We ran HISS on Sc<sub>2</sub>Ni<sub>3</sub>Rh<sub>3</sub>B<sub>4</sub> (Cmmm, no. 65) (remark: doubtful: the cell and its end members may not have kept one structure) and found that its alloy formation enthalpy from the P6/mmm parent compounds ScRh<sub>3</sub>B<sub>2</sub> and ScNi<sub>3</sub>B<sub>2</sub> is 12.77 meV atom⁻¹.